Calculated properties

Crystal	Space group	Case	Theory	Remark	Result	lab value
Sr$_2$N$_2$Cl	No. 15	-	DFT (PBEsol)	-	volume 19.2 Å^3/atom	-
scheelite WCaO$_4$	-	-	HSE06+BSE	-	E$_B$ of the lowest-lying direct exciton 1.734 eV; spectral position of the lowest-energy bright exciton 4.432 eV; refractive index at 589 nm including excitonic effects 1.985	refractive index 1.92 (at 430 nm)
KBiO2	C2/c	+3% biaxial strain in the (010) plane, other dimensions held	DFT (LDA)	-	calculated minimum direct band gap 1.748 eV	-
Na$_2$GeMoN$_4$	No. 82	+0.8% [001] uniaxial strain	DFT (PBEsol)	-	calculated minimum direct band gap 1.938 eV	-
GaZn$_2$AgSe$_4$	No. 121	-	PET-OMat-S (machine-learned potential)	-	formation energy -0.57 eV/atom	-
AlInZr$_2$	No. 123	-	DFT (LDA)	-	calculated E$_g$ 0.00 eV	-
AlTiAu$_2$	No. 225	-	PET-OMat-S (machine-learned potential)	without LO-TO splitting	highest optical phonon frequency at Γ 213 cm⁻¹	-
SiO$_2$	No. 182	under +3.38% shear between [11-20] and [1-100]	Vashishta (force field)	-	ΔE vs. the undeformed cell -0.987 meV per atom; shear stress σ$_s$ 0.630 GPa	-